Calculated properties

With r²SCAN + Boltzmann transport with a constant mean free path, we obtain for orthorhombic Ni2 Sc3 Si3 (Cmcm) (r²SCAN geometry, a < b < c setting) (remark: this method missed its lab check) a 295 K ordinary Hall coeff. (low field, B along a, − for electrons, + for holes) of -3.73 ×10⁻¹⁰ m³/C, an ordinary RH at 295 K (H ∥ b, low-field limit, negative if electron-like) of 5.41 ×10⁻¹⁰ m³/C, an ordinary Hall resistivity per unit field ρH/B at 295 K for weak B along c (negative for electron-like conduction) of 8.55 ×10⁻¹⁰ m³/C and an orientation-averaged normal Hall coefficient at 295 K (low field, negative for n-type conduction) of 3.41 ×10⁻¹⁰ m³/C.
With PBEsol on r²SCAN+rVV10 geometries, we obtain for a free-standing brookite TiO2(100) slab with 5 cation layers (indices based on a 9.2 × 5.4 × 5.1 Å unit cell, bare surfaces) (remark: not checked against measurements) a surface energy per unit area (mean of both faces) of 1.0 J/m^2 and an abs(E_vac(top face) − E_vac(bottom face)) of 0.16 eV.